{"compound": "Si2C3", "space_group": "C2/m", "method": "DFT-PBEsol", "volume [A^3/atom]": 9.8}
{"compound": "In3VTi4", "space_group": "I4/mmm", "system": "under uniaxial strain of +2% in the [100] direction", "method": "r2SCAN+SOC", "volume [A^3/atom]": 18.0}
{"compound": "Cs2HI", "space_group": "P4/mbm", "system": "+1% biaxial strain in the (001) plane", "method": "PET-OMAD-S+D3(BJ) (machine-learned potential)", "volume [A^3/atom]": 37.9}
{"compound": "Zn2CdSSe2", "space_group": "Imm2", "method": "Stillinger-Weber (force field)", "volume [A^3/atom]": 23.4}
{"compound": "C4H9AsO4S", "space_group": "Pc", "method": "HSE06+D3", "volume [A^3/atom]": 11.3}
{"compound": "Ni2Zn", "space_group": "Immm", "method": "DFT-PBEsol", "volume [A^3/atom]": 11.1}
{"compound": "Pd3RuGe2Si2", "space_group": "P4mm", "method": "DFT (r2SCAN)", "volume [A^3/atom]": 14.6}
{"compound": "CSe2", "space_group": "Pbcn", "method": "PET-OMAD-S+D3(BJ) (machine-learned potential)", "volume [A^3/atom]": 24.7}